| formula | method | remark | thermodynamic threshold (T = 0 K) [eV] |
|---|---|---|---|
| gas-phase dissociative ionization e⁻ + Sn(OtBu) → Sn + OtBu⁺ (rearranged) + 2 e⁻ | B2GP-PLYP-D3(BJ)//ωB97X-D3(BJ) | not checked against measurements; an atom's spin-orbit lowering may be too small | 9.16 |